Computed values

When Mg2I2O9 (Cm) is calculated with DFT-r2SCAN, the atomic volume is 12.3 Å^3/atom.